Calculated properties

We ran r2SCAN meta-GGA on Ga2SiO5 (space group Pnma) and found that its magnetization M is 0.0 μB/atom.

We ran r2SCAN meta-GGA on YbV31C31H (space group C2/m) and found that its magnetization M is 0.0 μB/atom.

We ran r2SCAN meta-GGA on TaIr4Ge (space group C222) and found that its magnetization M is 0.0 μB/atom.

When PbBi2O4 (space group I4/mmm) is calculated with r2SCAN+rVV10, the magnetization M is 0.0 μB/atom.

When Fe3V2O8(AsO4) (space group Cmcm) is calculated with r2SCAN+U, the magnetization M is 0.0 μB/atom.

When NaAgSiS3 (space group Cc) is calculated with r2SCAN+rVV10, the magnetization M is 0.0 μB/atom.

When Li3In3SiTe4Se4 (space group Pc) is calculated with r2SCAN+rVV10, the magnetization M is 0.0 μB/atom.

When K2Pb2Si2O7 (space group P-3m1) is calculated with r2SCAN meta-GGA, the magnetization M is 0.0 μB/atom.

We ran HSE06 hybrid DFT on Mg2AlSiSe4 (space group P-3m1) and found that its magnetization M is 0.0 μB/atom.

We ran r2SCAN meta-GGA on LaPaO4 (space group P4/mmm) and found that its magnetization M is 0.0 μB/atom.

We ran r2SCAN meta-GGA on TiRuO4 (space group Cmmm) and found that its magnetization M is 0.0 μB/atom.

We ran r2SCAN+rVV10 on Li4Ba2Cu11 (space group P-3m1) and found that its magnetization M is 0.0 μB/atom.

We ran GGA-PBEsol on LiHfAl2 (space group Fm-3m) and found that its magnetization M is 0.0 μB/atom.

We ran r2SCAN meta-GGA on Cs2PbW3O12 (space group P2_13) and found that its magnetization M is 0.0 μB/atom.

We ran r2SCAN meta-GGA on Na4Mg2SiAs4 (space group I-42m) and found that its magnetization M is 0.0 μB/atom.

When ThZr3S8 (space group P-3m1) is calculated with r2SCAN+D4, the magnetization M is 0.0 μB/atom.